When Zn3Zr (0001) (P63/mmc) (film 8.6 angstroms in thickness) is calculated with HSE06 (remark: doubtful: it includes the strain energy of another functional's geometry), the E_surf is 1.49 J/m^2.

We ran SG4 on CoIrSrO6 (11-20) (P312) (film 5.1 angstroms in thickness) and found that its E_surf is 0.76 J/m^2.

We ran r2SCAN+SOC on Ti2HfSb (001) (Cmcm) (film 7.8 angstroms in thickness) (remark: doubtful: it includes the strain energy of another functional's geometry) and found that its E_surf is 1.88 J/m^2.

When the (10-10) surface of Ba2LaAg6 (P6/mmm) (14.4 Å film) is calculated with r²SCAN, the E_surf is 0.71 J/m^2.